DFT results

| Formula | Functional | Remark | Reaction enthalpy at 298 K [kJ/mol] |
|---|---|---|---|
| the gas-phase reaction RuCpEt(CO)2 + NH3 → RuEt(NH2)(CO)2 + CpH | ωB97M(2)//PBE0-D3(BJ) | not checked against measurements | 230.1 |